Computed values

formula & symmetry & system & functional & remark & result \\
\hline
3C-SiC & F-43m, No. 216 & Ni_{i} defect & DD-RSH-CAM & a lower state may be missing; less sure for a partly filled d or f shell; this method missed its lab check & (+2/+1) double donor level above the valence band 0.54 eV; (+2/+1) double donor level below the conduction band 1.90 eV; (+1/0) donor level above the valence band 1.68 eV; donor ionization energy (+1/0) 0.77 eV \\
bare TiN(100) & - & ordered monolayer of the amine C6H7N (R-NH2 → RNH2*, R = phenyl), 3.74 molecules per nm², 1 per cell & BEEF-vdW on rev-vdW-DF2 geometries & this kind of calculation missed its lab check; such changes were mostly too negative & ΔΦ -0.99 eV \\
TiNiSi-type AlPdY & - & r2SCAN-optimized geometry with lattice parameters b < a < c & PBEsol + Boltzmann transport with a constant mean free path & not checked against measurements & orbital contribution to the transverse MR ratio (3-axis avg., B·λ = 100 T·nm) 2.2 %; orbital contribution to the transverse MR ratio (3-axis avg., B·λ = 1000 T·nm) 45 %; longitudinal orbital MR (three-axis average, field × mean free path = 100 T nm) 0.80 %; longitudinal orbital MR (three-axis average, field × mean free path = 1000 T nm) 14 % \\
bond scission of adsorbed Ti(CH3)Br3 that gives TiBr3* and CH3* on the Al-terminated (110) surface of Al3Ti & - & - & harmonic transition-state theory on optB88-vdW//rev-vdW-DF2 & the same calculation in rev-vdW-DF2 missed its lab check on barriers; a stray imaginary mode, so a lower structure may lie near; no saddle was found on the path & decadic logarithm of the forward rate coefficient in s⁻¹ at 200 °C 9.3; decadic logarithm of the forward rate coefficient in s⁻¹ at 300 °C 10.4; decadic logarithm of the forward rate coefficient in s⁻¹ at 400 °C 11.1 \\
hydroxylated α-Al2O3(0001) surface with 15.3 bridging OH groups per nm² & - & band of the Al-O stretch of OH bonded to two Al (mixed with the motion of the slab's own bonds; one mode per cell) at the reacting site after the step O-HfCl3* + H2O → O-HfCl2(OH)* + HCl (earlier: HfCl4 binds at O-H and loses Cl as HCl), cell area 1.4 nm² & rev-vdW-DF2 & not checked against measurements; the product may have lower forms; less sure, as it couples to atoms that were held & surface-normal component of the infrared intensity per cell 3.9 km/mol \\
AlMe3 adsorbed on Si(100)-(2×1), with one Cl on each dimer atom & - & coverage 0.85 per nm², reacted: split into AlC2H6Cl (with Cl from the surface, unbound) and CH3 (on Si), 1 Al-C bond opened & r2SCAN+rVV10 & not checked against measurements; counts from the monomer, though the vapour can be largely dimers; other products may be lower & reactive adsorption energy from the gas (negative if exothermic) -1.43 eV \\
hydroxylated m-ZrO2(-111) slab carrying 4.5 bridging OH per nm² & - & inhibitor layer of bis(dimethylamino)dimethylsilane (bound by SiMe2(NMe2)2 + H* → SiC4H12N* + C2H7N), 1.33 nm² supercell & rev-vdW-DF2//r2SCAN+rVV10 & r2SCAN+rVV10 missed its lab check on layers' densities and losses & saturation coverage θ_sat (filled until no sites remain or further molecules gain over 0.5 eV less than the first) 2.3 molecules per nm² \\
HfZrO4 & Cmmm & Na on Hf's site, in the growth that favours it most, with chemical potentials relative to the elements of -2.29 eV for Na and -9.21 eV for Hf & r2SCAN with HSE06 band edges & the host itself is unstable; the chemical potentials are unsure; not checked against measurements & formation energy at the VBM for charge state -1 6.81 eV; formation energy at the VBM for charge state -3 8.27 eV; defect formation energy E^f for a mid-gap Fermi level 0.32 eV \\
Si (Fd-3m) with C on 3.12% of the Si sites (1.5×10²¹ cm⁻³) & - & periodic array of neutral dopants, at the undoped r2SCAN lattice & DFT (r2SCAN) & - & average linear lattice strain if the cell were allowed to relax -1.244 %; doping-induced linear strain coefficient β (ε = βN) -8.03 Å^3 \\
β-phase Si3N4 (0001) surface with areal densities of 6.0 NH2/nm² and 6.0 NH/nm² & - & band of the antisymmetric C-H stretch of CH3 bonded to N (the lower in wavenumber of 2 such; 2 modes per cell) at the reacting site after the step N-H* + Hf(NEtMe)4 → N-Hf(NEtMe)3* + HNEtMe, cell area 1.5 nm² & DFT-PBEsol & not checked against measurements; the product may have lower forms; rough, from few k-points & infrared band strength per cell, summed over the two in-plane axes 41 km/mol \\
H2* dissociation to 2 H* on Cp/Rh(111) at 1.3 Cp/nm² & - & surface cell area 1.57 nm² & harmonic transition-state theory on RPBE//rev-vdW-DF2 & - & log10 of the reverse reaction rate per site in s⁻¹ at unit coverages and 300 °C 8.3; base-10 logarithm of the reaction probability per incident gas molecule at 300 °C, if not blocked by the layer -0.5 \\
hcp Ru(0001) / 3 atomic planes of Ta-terminated rock-salt TaN(111) / CsCl-type RuAl(110) junction & - & layers given from bottom to top, coincidence supercell of 21:16:11 surface cells, strain ≤ 2.7%, close-packed directions rotated by 11° then 11° from one crystal to the next & LAK + Landauer transport & the same calculation in r2SCAN missed its lab check on sharp joins of pure metals; an idealized interface & Sharvin-corrected specific resistance 1.98 fΩ m²; average electron reflection coefficient, incident from the bottom Ru 77.5 %; R̄ (incident from the upper RuAl) 72.0 %; Landauer conductance per unit cross-sectional area 0.3778 ×10¹⁵ S/m² \\
ZnInGaO4 & R3m & Ca on Zn's site, ordered model, neutral, 1e20 defects/cm³, averaged over directions & r2SCAN + T-matrix and Boltzmann transport & this method missed its lab check; the real, disordered material conducts heat much less well & κ_lat(200 K) 36.8 W/m-K; κ_lat(400 K) 15.9 W/m-K; κ_lat(600 K) 10.3 W/m-K \\
gas-phase dissociative electron attachment e⁻ + Ta(O)Me → TaMe + O⁻ & - & - & CCSD(T)//ωB97X-D3(BJ) & not checked against measurements & reaction threshold energy from thermochemistry at 0 K 6.63 eV \\
H transfer to the surface, AlH2(N(CH3)2)* → AlH(N(CH3)2)* + H*, on Mo(110) & - & - & RPBE//rev-vdW-DF2 & this method puts whole depositions too far uphill; a bond is so stretched that an adsorbate may be little more than its pieces & surface reaction energy ΔE, each adsorbate in its own cell -0.20 eV \\
amorphous SiO2 with 4.1 OH/nm² & - & (cyclopentadienyl)tris(dimethylamido)zirconium adsorbed, 1.45 nm² supercell & r2SCAN+rVV10 & one patch of a glass that a learned potential made; the slab has a lower form & supercell dipole moment change due to adsorption, positive when the positive end points to the vacuum 0.69 e Å; zero-point vibrational energy correction to E_ads 0.08 eV; adsorption entropy from harmonic vibrational frequencies at 250 °C and 1 bar -259 J/(mol K) \\
rutile GeO2 & - & Ga_{Ge} defect, most stable configuration of each charge state & hybrid DFT (HSE06) & not checked against measurements & relaxation volume in charge state 0 4.1 Å^3 \\
wurtzite GaN co-doped with Mg (8.33% of cation sites) and Hf (8.33% of cation sites) & - & σ = 0, single SQS configuration, Ga40Mg4Hf4N48 & hybrid DFT (HSE06) & not checked against measurements & unit-cell parameter a 3.237 angstrom; c-axis lattice constant 5.194 angstrom \\
(0001) face of ruthenium with 0.25 monolayer of atomic oxygen in a (2×2) superstructure on threefold hcp sites & - & reaction HfCl4 → HfCl3* + Cl* (dissociative adsorption), 1.01 nm² surface cell & transition-state theory on rev-vdW-DF2//r2SCAN+rVV10 & r2SCAN+rVV10 missed its lab check on barriers & log₁₀ of the first-order rate constant for reaction from the adsorbed state, in s⁻¹, at 100 °C 8.8; log₁₀ of the first-order rate constant for reaction from the adsorbed state, in s⁻¹, at 200 °C 9.6; log₁₀ of the first-order rate constant for reaction from the adsorbed state, in s⁻¹, at 300 °C 10.1; log₁₀ of the first-order rate constant for reaction from the adsorbed state, in s⁻¹, at 400 °C 10.5 \\
intermediate in the aqueous cleavage of the Si-C bond of Si(OH)3-CH2SiH3 (a cluster model of SiC or SiCO) by HF & - & no further explicit waters, etchant at 1 mol/L, associative path; at this point: adduct & B3LYP-D4/C-PCM & - & r(Si–C_leaving) 1.864 angstrom; new Si–F bond length 1.725 angstrom; angle of the new bond relative to the bond to the leaving group 93 ° \\
gas-phase dissociative ionization e⁻ + SnMe3(NH2) → SnMe2(NH2) + CH3⁺ + 2 e⁻ & - & - & B2GP-PLYP-D3(BJ)//ωB97X-D3(BJ) & not checked against measurements & reaction threshold energy from thermochemistry at 0 K 12.57 eV \\
gas-phase reaction Ir(hfac)(CO)2 → Ir(CF3)(CO)2 + CF3C(O)CHCO & - & hfac: hexafluoroacetylacetonate & optB88-vdW//PBE0-D3(BJ) & the same calculation in ωB97M-V missed its lab check on main-group barriers; the saddle lies below the separated products; a bond opens before this saddle, over an unknown barrier & enthalpy barrier at 298 K for one step 220.2 kJ/mol \\
amorphous oxide of In and Ga in the atomic ratio 1:2 & - & O atom (neighbours Ga at 1.82 Å (which has 4 O), Ga at 1.88 Å (4 O), In at 2.15 Å (4 O); 2.87 Å from the defect) at an O vacancy (charge +1; the missing O was bonded to 1 In and 3 Ga; nearest metals In at 2.0 Å, Ga at 2.1 Å, Ga at 2.2 Å, Ga at 2.4 Å and Ga at 3.1 Å) & DFT (r2SCAN) & a learned potential made the glass; this form is never the stable one in HSE06 & N_s↑ − N_s↓ in the atom's PAW sphere 0.012 electrons; α minus β p-electron population in the atom's PAW sphere 0.058 electrons \\
clean tungsten (110) surface & - & tetrakis(tert-butoxo)hafnium adsorbed on a full inhibitor layer of 3-hexyne (bound by hexyne → C6H9* + ½ H2; 3.4 per nm²), less one molecule per cell,, 1.48 nm² supercell & rev-vdW-DF2//r2SCAN+rVV10 & not checked against measurements; its electronic state is in doubt & molecular E_ads, negative for exothermic adsorption -0.88 eV \\